compound & symmetry & system & method & remark & result \\
\hline
Ge on Si's site near the interface of pseudomorphic Si0.75Ge0.25 on Si(001) & - & 0.7 Å into the Si from interface 1, at a site bonded to 4 Si, Fermi level at the VBM of Si0.75Ge0.25, against Ge and Si & r2SCAN & one site in one model; not checked against measurements & ΔE_f, charge state 0 0.03 eV \\
reaction MoCp(CO)2(NO)(g) + 1/2 CH3CH(CH3)OH(g) → Mo(s) + 1/2 CpH(g) + 1/2 CH3C(CH3)O(g) + 5/8 CH2CHCCH(g) + 3/2 CO2(g) + 1/2 HCN(g) + 1/4 N2(g) & - & - & ωB97M(2) with measured sublimation enthalpies & the same calculation in ωB97M-V missed its lab check & reaction enthalpy at 298 K 0.10 eV \\
a-GaZnO (Ga:Zn = 5:1) & - & Ga atom (neighbours O at 1.80, 1.86 and 1.94 Å; H at 1.55 Å; nearest metal Ga at 2.84 Å; 1.55 Å from the defect) at interstitial H (charge -1; as H on metal; nearest metals Ga at 1.5 Å, Zn at 2.1 Å, Ga at 2.5 Å, Ga at 2.8 Å and Ga at 2.9 Å) & LAK ΔSCF on r²SCAN geometries & not checked against measurements; a learned potential made the glass; usually not the lowest form at this charge; without the cell's charged background, about 0.2 eV higher per unit of positive charge & ΔE_B(Ga 2p) with respect to the pristine-film Ga average -0.32 eV \\
bare cubic TaN(100), distorted & - & surface N atom (bonded to 5 Ta, and to Si of the adsorbate; 0.6 Å below the adsorbate-free surface's top heavy atom) beside intact adsorbed SiH3(NiPr2), coverage 0.65 per nm² & PBEsol ΔSCF on r²SCAN+rVV10 geometries & its lab check passed, but had no case like this; the thin slab distorts; the surface is metastable, as it has a lower form; the slab is probably too thin, so it may be 0.4 eV off; at best metastable, as a reacted form is lower & BE(N 1s) relative to the Fermi edge with single-line experimental calibration 398.06 eV; ΔBE(N 1s) vs. the substrate peak -0.57 eV \\
H-terminated 4H-SiC(11-20) & - & neutral S atom on C's site, 1.07 nm² cell & HSE06-D3(BJ)//r²SCAN+rVV10 & r2SCAN+rVV10 missed its lab check; includes a rearrangement of the surface & segregation energy from the fifth atomic layer to the fourth atomic layer (negative if favourable) -0.01 eV \\
fluorinated monoclinic HfO2(-111) with a surface F density of 18.3 × 10¹⁴ cm⁻² & - & P atom (bonded to 3 H, and to Hf of the surface) of intact adsorbed PH3, coverage 0.76 per nm² & r²SCAN ΔSCF on r²SCAN+rVV10 geometries & not checked against measurements; the surface is metastable, as it has a lower form; a bond of the surface opens & P 2p3/2 chemical shift referenced to the phosphorus atom bonded to 3 H in the free PH3 molecule 0.44 eV; P 2p3/2 XPS shift due to initial-state effects, relative to P with 3 bonded H neighbors in PH3 vapor 2.00 eV; final-state term of ΔBE(P 2p3/2) vs. gas-phase PH3 (reference P bonded to 3 H) -1.56 eV \\
Pd & Fm-3m & Br migration by the interstitial mechanism & PBEsol + harmonic transition-state theory on rescaled r²SCAN geometries and vibrations & not checked against measurements; run without spin, though r2SCAN would give the crystal moments; the small cell strains the interstitial, raising its energy; the small cell strains the saddle, raising its energy; the barrier differs much at the rougher settings that chose the path; most of the impurity would be trapped at vacancies, so a measured diffusivity would be lower & log10 of the diffusion coefficient in m²/s at 100 °C -13.7; log10 of the diffusion coefficient in m²/s at 400 °C -10.2; log10 of the diffusion coefficient in m²/s at 800 °C -8.6; diffusion E_a (local Arrhenius slope, 400 °C) 0.59 eV; log10 D_0 (D_0 in m²/s, T = 400 °C) -5.8 \\
gaseous CrMe2 & - & name: dimethylchromium & binary-encounter-Bethe (BEB) theory on G0W0 levels//ωB97X-D3(BJ) & not checked against measurements & 70 eV total electron ionisation (EI) cross-section 11.8 Å²; 100 eV total electron ionisation (EI) cross-section 11.5 Å²; 200 eV total electron ionisation (EI) cross-section 9.24 Å²; 500 eV total electron ionisation (EI) cross-section 5.55 Å²; 1000 eV total electron ionisation (EI) cross-section 3.41 Å² \\
InGaZnO4 in the amorphous phase & - & Ga atom (bonded to 4 O; 3.78 Å from the defect) at an O vacancy holding one H (charge -1; as H on metal; the missing O was bonded to 1 In, 1 Ga and 1 Zn; nearest metals Ga at 1.7 Å, Zn at 1.7 Å, In at 2.4 Å, Ga at 2.6 Å and In at 2.9 Å) & r2SCAN & such values missed their lab check; a learned potential made the glass; it may ionize in a larger cell; metals trap two of the electrons, and in HSE06 such forms are almost never as stable as charge +1 & ⁷¹Ga quadrupolar coupling constant C_Q 30.5 MHz; quadrupolar asymmetry 0.14 \\
4H-silicon carbide & - & Sc at the Si position adjacent to a C antisite on the Si site, in its lowest form at each charge & HSE06 & its two charges lie on unlike sites or axes; not checked against measurements & (0/-1) charge transition level above the VBM at -1.5% hydrostatic volume change 1.036 eV; (0/-1) charge transition level above the VBM at +1.5% hydrostatic volume change 1.242 eV; CTL (0/-1) referenced to the valence band edge, -2% in-plane biaxial strain on (001) 0.758 eV; CTL (0/-1) referenced to the valence band edge, +2% in-plane biaxial strain on (001) 1.385 eV; Fermi level above E_V at which the stable charge state changes between 0 and -1, for the lowest-energy defect orientation at -1% strain under uniaxial stress along [100] 1.085 eV; Fermi level above E_V at which the stable charge state changes between 0 and -1, for the lowest-energy defect orientation at +1% strain under uniaxial stress along [100] 1.187 eV \\
As on In's site near the interface of HfO2 on In-terminated InAs(001) & - & 3.5 Å into the InAs from interface 2, the lower cation-terminated (001) face of InAs against HfO2, at a site bonded to 4 As & TASK & one site in one model; a metastable level in HSE06; the same calculation in HSE06 missed its lab check & trap energy E_T − E_V for the +2/+1 transition, with respect to the InAs valence band 0.23 eV; trap energy E_T − E_V for the +1/0 transition, with respect to the InAs valence band 0.48 eV \\
clean (0001) surface of ruthenium & - & gain peak (mostly the symmetric C-H stretch of CH3 bonded to Al) in the infrared difference spectrum (after less before, reacting groups only, field normal to the surface, 20 cm-1 line width) of the step AlMe2(OiPr) → AlMe(OiPr)* + Me*, 1.0 nm² cell & r²SCAN+rVV10 & such values missed their lab check in r2SCAN+rVV10; the product may have lower forms & harmonic vibrational wavenumber ν̃ 2997 cm-1 \\